Computed values

Compound  Symmetry  Case  Functional  Result
Pd4GeSi3  Pm  -  PBE  density of states within about 0.2 eV of the Fermi level 0.261 states/eV per atom
BePd  Pm-3m  fixed BeCo cell  PBEsol  density of states within about 0.2 eV of the Fermi level 0.261 states/eV per atom; mean Fermi velocity 6.852 10⁵ m/s; Drude plasma energy (mean over directions) 7.770 eV; resistivity times mean free path, ρλ (mean over directions) 8.741 10⁻¹⁶ Ω m²